First-principles data

1. interstitial H at the coincidence interface of Al-terminated θ-CuAl2(001) with Ti(0001), one solute atom per 1.08 nm², matched at 3:15 surface cells, rotated by 15°, Ti strained by 0.1% and -3.6%: RPBE (remark: the same calculation in r2SCAN missed its lab check; an idealized interface, with no sites tried inside the Ti; the partner has distorted; the interface was relaxed in a higher electronic state; the conductor would break within itself first; the fracture surfaces are metastable) Rice-Wang change in cleavage work per impurity atom (negative when embrittling), impurity left on the CuAl2 side of the cleaved interface 0.47 eV
2. W substituting for Al at the coincidence interface of Al3Sc(111) with two sheets of graphene, one solute atom per 0.87 nm², matched at 3:16 surface cells, rotated by 30°, graphene strained by 1.8% and 1.8%: rev-vdW-DF2 (remark: the same calculation in r2SCAN missed its lab check; an idealized interface, with no sites tried inside the graphene) Rice-Wang change in cleavage work per impurity atom (negative when embrittling), impurity left on the Al3Sc side of the cleaved interface 0.02 eV
3. V at the bcc Mo Σ5 (310)[001] symmetric tilt GB, one solute atom per 0.78 nm²: DFT-r2SCAN (remark: only its sign was checked against measurements) change in Griffith work of interfacial separation per solute atom (Rice-Wang, negative if embrittling), solute at the energetically preferred site on either fracture surface -0.08 eV, solute-induced change in work of separation, with the solute at its most stable site on either fracture surface -0.02 J m⁻²
4. In impurity at the fcc-Cu Σ13(510)[001] STGB, one solute atom per 0.98 nm²: RPBE (remark: only its sign in r2SCAN was checked against measurements) change in Griffith work of interfacial separation per solute atom (Rice-Wang, negative if embrittling), solute at the energetically preferred site on either fracture surface -0.08 eV
5. P substitution for Si at the (111) TB in MnP-type NiSi, one solute atom per 1.14 nm²: DFT-r2SCAN (remark: not checked against measurements; the cut leaves faces that lie above the crystal's plain ones) change in Griffith work of interfacial separation per solute atom (Rice-Wang, negative if embrittling), solute at the energetically preferred site on either fracture surface -0.39 eV, solute-induced change in work of separation, with the solute at its most stable site on either fracture surface -0.05 J m⁻², fracture-surface segregation energy, lowest over the sites of both surfaces, relative to substitutional solute in bulk NiSi (negative = attractive) -0.79 eV
6. RuAl(110)/SiO2(0001) coincidence interface (α-quartz, O-terminated), Cu on Ru site, one solute atom per 1.26 nm², matched at 10:6 surface cells, rotated by 0°, SiO2 strained by 1.1% and -1%: DFT-PBEsol (remark: the same calculation in r2SCAN missed its lab check; an idealized interface, with no sites tried inside the SiO2; the partner has distorted; the interface was relaxed in a higher electronic state; the conductor would break within itself first; the fracture surfaces are metastable; the bare oxygen-rich face may have a lower form) Rice-Wang change in cleavage work per impurity atom (negative when embrittling), impurity left on the RuAl side of the cleaved interface 0.81 eV
7. substitutional Sb at a Si site of the coincidence interface joining Si-terminated CoSi2(111) to N-terminated wurtzite AlN(000-1), one solute atom per 1.10 nm², matched at 9:13 surface cells, rotated by 13.9°, AlN strained by 0.7% and 0.7%: DFT-PBEsol (remark: the same calculation in r2SCAN missed its lab check; an idealized interface, with no sites tried inside the AlN; the conductor would break within itself first) Rice-Wang change in cleavage work per impurity atom (negative when embrittling), impurity left on the CoSi2 side of the cleaved interface -1.17 eV
8. P substituting for Cu at the metastable form of the coincidence interface of Al-terminated θ-CuAl2(001) with Ta-terminated WC-type TaN(0001), one solute atom per 1.08 nm², matched at 3:15 surface cells, rotated by 15°, TaN strained by 0.1% and -3.7%: DFT-PBEsol (remark: the same calculation in r2SCAN missed its lab check; an idealized interface, with no sites tried inside the TaN; the clean interface may be only metastable; the fracture surfaces are metastable; a lower, rearranged form isn't counted; the conductor would break within itself first) Rice-Wang change in cleavage work per impurity atom (negative when embrittling), impurity left on the CuAl2 side of the cleaved interface -0.26 eV
9. O impurity at the Σ9 (221)[1-10] symmetric tilt grain boundary in body-centered cubic W, one solute atom per 0.90 nm²: DFT-r2SCAN (remark: only its sign was checked against measurements) change in Griffith work of interfacial separation per solute atom (Rice-Wang, negative if embrittling), solute at the energetically preferred site on either fracture surface -1.79 eV, solute-induced change in work of separation, with the solute at its most stable site on either fracture surface -0.32 J m⁻²
10. S-on-Si substitution at the tetragonal-MoSi2(110)/TiN(001) coincidence interface, one solute atom per 1.06 nm², matched at 6:12 surface cells, rotated by 1.7°, TiN strained by 2.7% and -3.8%: DFT-r2SCAN (remark: this method missed its lab check; an idealized interface, with no sites tried inside the TiN) Rice-Wang change in cleavage work per impurity atom (negative when embrittling), impurity left on the TiN side of the cleaved interface -0.03 eV, areal change in work of separation caused by the solute (negative if embrittling), solute on the TiN fracture surface 0.00 J m⁻²
11. silicon at the coincidence-site-lattice interface between copper (111) and tantalum-terminated rock-salt TaN(111), one solute atom per 0.72 nm², matched at 13:9 surface cells, rotated by 13.9°, TaN strained by -2.3% and -2.3%: DFT-r2SCAN (remark: this method missed its lab check; an idealized interface, with no sites tried inside the TaN; the partner has distorted; the conductor would break within itself first) Rice-Wang change in cleavage work per impurity atom (negative when embrittling), impurity left on the TaN side of the cleaved interface 0.05 eV, areal change in work of separation caused by the solute (negative if embrittling), solute on the TaN fracture surface 0.01 J m⁻²
12. interstitial O at the Σ11 (113)[1-10] symmetric tilt grain boundary in fluorite CoSi2, one solute atom per 0.94 nm²: RPBE (remark: not checked against measurements; it's nearly two separate defects in one place; on the faces it's nearly two separate defects; the fracture surfaces are metastable) change in ideal work of separation per segregant atom, Rice-Wang thermodynamic model, segregant remaining at its as-fractured site (negative if embrittling) -1.34 eV